DFT results

With DFT-r2SCAN, we obtain for an O atom (bonded to 2 In and 1 Ga; 2.97 Å from the defect) at an O vacancy (charge 0; the missing O was bonded to 2 Ga and 1 Zn; nearest metals Ga at 1.4 Å, Ga at 1.5 Å, Zn at 2.8 Å, In at 2.9 Å and In at 3.4 Å) in InGaZnO4 in the amorphous phase (remark: such values missed their lab check; a learned potential made the glass; includes a lasting rearrangement of the glass) a C_Q (e²qQ/h) of ¹⁷O of 5.78 MHz and an EFG asymmetry parameter η of 0.36.